* monoclinic Cs6Ho21S34Cl (C2/m): r²SCAN+rVV10 modulus of elasticity in shear 28.7 GPa, elastic modulus (E) 72.2 GPa, Poisson's coefficient ν 0.26, crystal density 5.36 g/cm^3, bulk modulus B 49.5 GPa, universal anisotropy index A^U 0.17
* rhombohedral Na4HgSb2 (R-3m): r²SCAN+rVV10 energy offset between the first and second valence bands 0.00 eV
* rhombohedral SrMg2Ag9 (R-3m): r²SCAN interband ε_2 at 3 eV 1.9, interband ε_2 at 5 eV 3.0
* cubic Ba2SrFeO6 (Fm-3m): r²SCAN+U site-projected magnetic moment of Fe 2.59 μB, site-projected magnetic moment of O 0.17 μB
* Ta2WRh9 (P4/mmm): r²SCAN average interband dielectric loss factor ε″ over the 800–2500 nm band 34
* tetragonal Ni15Al4Si (P4/mmm): r²SCAN slope of ln(magnetic moment) vs. ln(volume) 1.01, bulk modulus B 209 GPa
* triclinic C26H28N4O10 (P-1): r²SCAN+rVV10 average QTAIM atomic volume of C 8.1 Å3, average QTAIM atomic volume of H 5.8 Å3, average QTAIM atomic volume of O 17.8 Å3, average QTAIM atomic volume of N 11.5 Å3
* tetragonal Hf2Ni2Cu (P4/mbm): r²SCAN real part of the dielectric function at 633 nm 0.46, imaginary part of the relative permittivity at 633 nm 23
* cubic IrPTe (P213): r²SCAN average QTAIM atomic volume of Ir 18.4 Å3, average QTAIM atomic volume of P 15.9 Å3, average QTAIM atomic volume of Te 21.4 Å3
* rhombohedral Cu6RhF12 (R-3): r²SCAN modulus of elasticity in shear 22.1 GPa, elastic modulus (E) 60.8 GPa, Poisson's coefficient ν 0.37, crystal density 5.30 g/cm^3, bulk modulus B 72.4 GPa, universal anisotropy index A^U 0.65
* monoclinic SnMoF5 (C2/c): HSE06 calculated bandgap 3.85 eV
* rhombohedral PbBi2Po4 (R-3m): r²SCAN+rVV10 energy offset between the first and second valence bands 0.27 eV